An atomic N adsorbate on the (111)-oriented surface of copper (space group Fm-3m) (vicinal (332) face without reconstruction, 11.7 Å terraces separated by close-packed B ledges (triangular microfacets), one N per 7.6 Å of ledge, occupying an hcp hollow at the centre of the terrace and bonding to 3 terrace Cu) was studied in RPBE on rescaled PBEsol geometries (remark: not checked against measurements), where its energy relative to its best terrace site equals 0.08 eV.